Calculated properties

the Σ5 (310)[001] symmetric tilt coincidence-site-lattice boundary in CsCl-type RhAl with Sn occupying the Al site (one solute atom per 0.84 nm²) was studied in r²SCAN (remark: not checked against measurements), where its impurity segregation energy at the most favourable site with respect to a substitutional lattice site in bulk RhAl (negative = exothermic) equals -1.60 eV.